{"formula": "CsHgSb (cesium mercury antimonide)", "sg": "P6̄m2", "xc": "optB86b-vdW", "net magnetic moment [μB per atom]": 0.00}
{"formula": "Ba-Rh-Sn compound BaRh₄Sn₁₂", "sg": "Im3̄", "xc": "r2SCAN meta-GGA", "density [g/cm³]": 7.75, "energy above competing phases [meV/atom]": 113, "cohesive energy [eV/atom]": 4.00, "states at Fermi level [per eV per atom]": 0.60}